Formula & Space group & Case & Method & Remark & Result \\
\hline
rutile (titanium dioxide) & - & point defect $\mathrm{Os_{Ti}}$, net spin 2 μB at charge +2 and 3 μB at charge +1 & DD-r2SCAN & depends on the cell's size; the host also self-traps holes; such barriers missed their lab check, and real ones can be far lower & hole capture barrier from Marcus theory (initial charge state +1) 0.07 eV \\
amorphous 3:2:1 indium-gallium-zinc oxide & - & O atom (of a hydroxyl; neighbours In at 2.14 Å (which has 5 O), In at 2.20 Å (6 O); H at 1.001 Å; 1.0 Å from the defect) at interstitial H (charge -1; as a hydroxyl; nearest metals Ga at 2.3 Å, In at 2.3 Å, In at 2.6 Å, In at 2.9 Å and Ga at 2.9 Å) & DFT (r2SCAN) & such values missed their lab check; a learned potential made the glass; it may ionize in a larger cell; metals trap two of the electrons, and in HSE06 such forms are almost never as stable as charge +1 & C_Q (e²qQ/h) of ¹⁷O 5.10 MHz; electric-field-gradient (EFG) asymmetry η 0.27 \\
breaking of the In-O bond in a cluster model of In$_{2}$O$_{3}$, InF$_{2}$(H$_{2}$O)-OIn(OH)$_{2}$(H$_{2}$O), on reaction with F⁻ in the aqueous phase & - & 3 further explicit waters, etchant at 1 mol/L, an alternative to the lowest path found, a path on which the metal first binds the new group & r2SCAN-D4/SMD//B3LYP-D4 & this method missed its lab check; the metal has fewer neighbors than in many solids, so may react far more easily than its film; the metal may hold too few waters; ωB97M-V's barriers on metals are below measured ones; forms with a further bridge, which can be much lower, were left out & Gibbs free energy barrier at 25 °C (largest rise from the reactants or any preceding minimum) 58.4 kJ/mol \\
dimerized Si(100)-(2×1), θ(H) = 1 ML, one H on every dimer atom & - & reaction Si-H* + Ni(iPr-amd)2 → Si-Ni(iPr-amd)* + HiPr-amd (ligand exchange on a hydrogen-ended surface; iPr-amd = N,N'-diisopropylacetamidinato), 1.18 nm² cell & r2SCAN+rVV10 & - & zero-point vibrational contribution to ΔE$_{ads}$ in the pre-reaction state 0.03 eV; ΔE$_{ZPE}$ of the overall reaction, from separated reactants to separated products 0.15 eV \\
Si-terminated PtSi(011) with one Pt atom 4.0 Å below the surface replaced by H & - & axes b < a < c, H sits at the side of the vacancy, whose formation is included & RPBE on rescaled rev-vdW-DF2 geometries & the same calculation in rev-vdW-DF2 missed its lab check on pure metals & substitutional formation energy of H on the Pt site relative to ½ H$_{2}$(g) and bulk Pt 2.31 eV \\
fluorine outdiffusion at the iridium (111) surface & - & the most weakly bound atom of an adsorbed layer of 5.2 F atoms/nm² (3 per cell), with the others left on the surface, from its most stable site 2.15 to 4.3 Å deep to that on the surface & BEEF-vdW on rescaled rev-vdW-DF2 geometries & not checked against measurements; metastable, as a structure with a displaced host atom lies over 1 eV lower; the saddle leads to a state with a displaced host atom; the saddle leads to a state with another adatom moved; not the effective barrier, as the route passes a lower minimum that would trap the atom & E$_{TS}$ − E$_{IS}$ without zero-point energy -0.01 eV \\
Al$_{4}$Sb$_{3}$As & P-43m & point defect $\mathrm{H_{As}}$, an ordered alloy & r2SCAN+rVV10 with HSE06 band edges & - & maximum stable charge state, q$_{max}$ 2 e \\
CuAl$_{2}$ (copper dialuminide) & I4/mcm & O_i-S_i defect pair, θ phase structure, 96-site supercell, 2.84 Å apart, sharing 2 host neighbours, O beside 4 Al, S beside 4 Al & PBEsol on rescaled r2SCAN geometries & not checked against measurements; the lone S has another site of nearly the same energy; may not be converged with the k-mesh & pair binding energy (positive when binding is favorable) 0.082 eV \\
AlN (10-10) facet with one Al–NH$_{2}$ bond per top Al and one N–H bond per top N & - & reaction N-H* + AlH3(NEtMe2) → N-AlH2(NEtMe2)* + H2 (first ligand exchange), 0.93 nm² cell & r2SCAN+rVV10 & - & newly formed Al–N bond distance in the final state 1.92 Å \\
the second intermediate in the aqueous cleavage of the Hf-O bond of Hf(OH)3-OHf(OH)3 (a cluster model of HfO2) by HF2⁻ with NH4⁺ & - & 3 further explicit waters, etchant at 1 mol/L, its parts already together, a path on which the metal first binds the new group; at this point: with the bond whole and a new group other than water on the metal & B3LYP-D4/C-PCM & - & Hf–O(leaving group) distance 2.187 Å \\
shorted MIM capacitor with a wurtzite AlN(0001) dielectric and Pt(111) electrodes & - & 8 cation planes thick, fcc Pt strained to fit the film, single domain, with 1/3 F added for each outermost cation at its top interface, polarized away from the top interface & r2SCAN+rVV10 & the same calculation in HSE06 missed its lab check; an interface reacted & electron barrier height for polarization directed away from the interface 3.05 eV; Schottky barrier for electrons Φ$_{Bn}$ (P toward the contact) 3.53 eV; p-type Schottky barrier with polarisation pointing away from the interface 1.89 eV; φ$_{Bp}$ at the interface where P points from the film into the electrode 1.41 eV \\
monoclinic zirconia & - & $\mathrm{Ta_{Zr}}$–$\mathrm{H_{i}}$ center, charge -1, spin 1/2, about C1 symmetry, nucleus: Zr with 7 O at 2.07 to 2.26 Å, 3.53 Å from the atom with the most spin & r2SCAN on HSE06 geometries & hardly checked against measurements for such a metal; the isotropic part lacks core polarization; in a test radical the isotropic part was over 25% off the all-electron value & axial hyperfine parameter b of ⁹¹Zr (defined by A∥ = a + 2b) -0.51 MHz \\
the reaction Ru(acac)3* → Ru(acac)2* + acac* on Ru(10-15) precovered with 10.6 B per nm² & - & 1.69 nm² cell, acac: acetylacetonate & harmonic transition-state theory on optB88-vdW//rev-vdW-DF2 & the same calculation in rev-vdW-DF2 missed its lab check on clean surfaces' barriers; the surface itself rearranges; the search may have missed a lower arrangement of the layer; DFT didn't follow the whole path; may be too fast, as any rise to the separated fragments isn't counted & log₁₀ of the surface reaction probability per collision from the gas phase at 300 °C 0.0 \\
rutile tin dioxide & - & point defect $\mathrm{Ni_{Sn}}$, charge +1, spin 1/2, about C2v symmetry, nucleus: Ni with 6 O at 1.85 to 1.93 Å, part of the defect, 1.93 Å from the atom with the most spin & r2SCAN on HSE06 geometries & transition-metal guests' couplings missed their lab check & isotropic component of the nickel-61 hyperfine tensor 13.6 MHz; dipolar hyperfine parameter T for ⁶¹Ni (A$_{∥}$ = A$_{iso}$ + 2T) 1.57 MHz \\
amorphous In-Ga-Zn oxide (In:Ga:Zn = 4:1:1) & - & O atom (bonded to 2 In and 1 Ga; 2.85 Å from the defect) at an O vacancy holding two H (charge 0; as two H on metals; the missing O was bonded to 3 In and 1 Zn; nearest metals In at 2.2 Å, Zn at 2.2 Å, In at 2.3 Å, In at 2.5 Å and Ga at 3.2 Å) & LAK on r2SCAN geometries & such values missed their lab check; a learned potential made the glass & C_Q (e²qQ/h) of ¹⁷O 3.76 MHz \\
solid Ir(cod)(C5H5) & - & molecular crystal, space group P21/c, 4 formula units per primitive cell, hypothetical packing copied from the Co analogue & rev-vdW-DF2 & this method missed its lab check on differences between like compounds; probably too high, as the crystal has no thermal expansion or disorder & Δ$_{sub}$S at 298 K and 1 bar 208 J/(mol K) \\
gaseous As(NCO)3 & - & name: tris(isocyanato)arsine & binary-encounter-Bethe (BEB) theory on G0W0 levels//ωB97X-D3(BJ) & this method missed its lab check & σ$_{max}$ (total electron-impact ionization) 16.6 Å² \\
alpha-germanium & - & $\mathrm{N_{Ge}}$–$\mathrm{Si_{Ge}}$ center, at the measured lattice, charge 0, spin 1/2, about Cs symmetry, nucleus: Ge with 4 Ge at 2.45 Å, 4.0 Å from the atom with the most spin, mean of 2 alike & DD-PBE0 on HSE06 geometries & the isotropic part lacks core polarization & ⁷³Ge isotropic HF parameter a -11.3 MHz; b(⁷³Ge) (hyperfine tensor with A∥ = a + 2b) -1.92 MHz \\
S-substituted polar orthorhombic HfO$_{2}$ (Pca2_1) with S on 3.12% of the anion sites & - & stress-free, Hf32O62S2 cell, uniform polarization reversal through the tetragonal structure & DFT (r2SCAN) & the same calculation in r2SCAN+rVV10 missed its lab check; the tetragonal structure is distorted; real films switch at far lower fields & homogeneous-switching coercive field from the path's steepest slope, forward 17.2 MV/cm; intrinsic coercive field from max. dE/dP along the path, backward switching 19.4 MV/cm \\
α-cristobalite SiO2(101) with 4.9 single silanols per nm² & - & C atom (in C8H23N4Ta; bonded to 2 H and N) of the adsorbed product of the step O-Ta(NMe2)4* + H → O-Ta(NMe2)3(NMeCH2)* + H2 (earlier: Ta(NMe2)5 binds at O-H and loses NMe2 as HNMe2), coverage 0.61 per nm² & r2SCAN ΔSCF on r2SCAN+rVV10 geometries & not checked against measurements; the product may have lower forms & C 1s binding energy shift with respect to C bonded to 3 H and N in gaseous pentakis(dimethylamido)tantalum -0.81 eV; initial-state part of the C 1s shift (relative to C bonded to 3 H and N in gaseous Ta(NMe2)5) 0.87 eV; final-state (screening) part of the C 1s shift (relative to C bonded to 3 H and N in gaseous Ta(NMe2)5) -1.68 eV \\
2H-molybdenum disulfide & - & $\mathrm{F_{S}}$–$\mathrm{N_{S}}$ center, 2H polytype, at the measured lattice, charge -1, Cs symmetry, atom: the defect's N, with 3 Mo as neighbours & DFT (r2SCAN) & - & Einstein frequency along the stiffest axis (all other atoms fixed) 576 cm-1; second-highest vibrational wavenumber from the single-atom partial Hessian (all other atoms frozen) 573 cm-1; Einstein wavenumber along the softest principal axis (all other atoms fixed) 522 cm-1 \\
adsorbed CH$_{2}$CHCHN(CH$_{2}$)CH$_{2}$ on Si-terminated NiSi$_{2}$(111) carrying 7.8 pre-adsorbed O per nm² & - & 1.15 nm² cell & RPBE//rev-vdW-DF2 & the same calculation in rev-vdW-DF2 missed its lab check on clean surfaces; the surface itself rearranges; the layer rearranges into a lower form than its reference; an adsorbed state may be short-lived; the search may have missed a lower arrangement of the layer; may include a further rebuilding of the surface & E$_{form}$ (ref. CH$_{4}$(g), NH$_{3}$(g), H$_{2}$(g)) 7.58 eV; shift in adsorption energy vs. the clean surface (positive if weaker) 0.61 eV \\
InGaZnO$_{4}$ with an amorphous structure & - & reaction Ga-O + NH3 → Ga-NH2 + H-O of one molecule with one Ga-O bond, at one 1.84 Å bond picked as typical, with the attacked Ga bonded to 4 O, and the leaving O to 2 Ga and 1 Zn at angles of 118° and 122° to the bond & rev-vdW-DF2 on r2SCAN+rVV10 geometries & the same calculation in r2SCAN+rVV10 missed its lab check on reaction energies; a learned potential made the glass; other bonds change too; the search is unsure in glasses with a metal; the attacked bond doesn't fully break & net reaction energy E$_{rxn}$ (reference: molecule in vacuum and empty glass matrix, negative values favorable) 2.21 eV \\
cubic zinc-blende AlN with 16.7% of the cations substituted by Mg and 16.7% by Sn & - & stress-free, one quasi-random Al32Mg8Sn8N48 cell & DFT-LDA & not checked against measurements & lattice parameter a 4.481 Å \\
an adatom of Ni on the S face on free-standing monolayer WSSe (Janus 2H) & - & - & dielectric-dependent range-separated hybrid r2SCAN & - & ground-state charge for electron chemical potential at midgap 0.00 e; highest thermodynamically stable charge state 1 e; lower end of the range of stable charges 0.00 e \\
clean α-Al$_{2}$O$_{3}$(0001) surface & - & band of the rock of CH3 bonded to Si (mixed with the Si-C stretch of CH3 bonded to Si; antisymmetric Si-C stretch of CH3 bonded to Si; the 4th highest in wavenumber of 4 such; 2 modes per cell) at the reacting site after the step SiMe3Cl → SiMe3* + Cl*, 1.4 nm² cell & r2SCAN+rVV10 & such values missed their lab check in r2SCAN+rVV10; other bonds also changed, which the equation doesn't show; the product may have lower forms & lowest harmonic normal-mode frequency within the band 662 cm-1; harmonic frequency ω of the band's highest-frequency mode 680 cm-1 \\
hydroxylated monoclinic HfO2(-111), with 2.3 terminal OH and 2.3 bridging OH per nm² & - & N atom (in C9H23HfN3; bonded to 2 C and Hf, and to Hf of the surface; one of 2 alike) of the adsorbed product of the step O-Hf(NEtMe)3* + O → O-Hf(NEtMe)2(NMeCHMe)* + OH (earlier: Hf(NEtMe)4 binds at O-H and loses NEtMe as HNEtMe), coverage 0.76 per nm² & r2SCAN+rVV10 & the product may have lower forms & d(N–C) 1.48 Å; d(N–Hf) 2.17 Å; adsorbate–surface N–Hf bond length 2.37 Å; height above the topmost non-hydrogen atom of the adsorbate-free surface 0.6 Å \\
Nb(110) surface carrying 13.0 adsorbed bromine atoms per nm², with no termination before adsorption & - & 0.92 nm² cell & RPBE//r2SCAN+rVV10 & a rebuilt layer, which a real surface needn't reach; r2SCAN+rVV10 missed its lab check on level shifts & vacuum level relative to the Fermi level 4.61 eV; work-function difference, modified minus unmodified surface 0.22 eV \\
amorphous Ga-Zn oxide (Ga:Zn = 1:5) & - & O atom (bonded to 4 Zn at 1.96 to 2.03 Å), defect-free, quenched sample 4 & r2SCAN with semicore states & such values missed their lab check; a learned potential made the glass & C_Q (e²qQ/h) of ¹⁷O 3.39 MHz \\
(110) face of bare molybdenum & - & ordered monolayer of the carboxylic acid C12H25NO2 (R-COOH → RCOO* + ½ H2, R = 11-aminoundecyl), 4.77 molecules per nm², 1 per cell & rev-vdW-DF2 & this kind of calculation missed its lab check; such changes were mostly too negative; a carboxylate has bent over, and binds through its carbon too & ΔWF upon coating -1.68 eV \\
OsAl & Pm-3m & P interstitial migration, at the highest saddle for diffusion in three dimensions, P next to 3 Al and 6 Os, host Al displaced off the lattice sites & DFT (r2SCAN) & - & QTAIM atomic charge q(P) -0.78 e; phosphorus atomic volume V from Bader partitioning 13.1 Å^3 \\
reaction NiCp(NO)(g) + 22/5 O2(g) → Ni(s) + 4 CO2(g) + CO(g) + 17/10 H2(g) + 1/2 N2(g) + 4/5 H2O(g) & - & - & RPBE//rev-vdW-DF2 & this method missed its lab check, putting depositions too far uphill & ΔE$_{elec}$ of reaction -18.77 eV; Gibbs reaction energy at 200 °C, all gases at 1 bar each -20.57 eV; Gibbs reaction energy at 300 °C, all gases at 1 bar each -20.89 eV; Gibbs reaction energy at 400 °C, all gases at 1 bar each -21.22 eV \\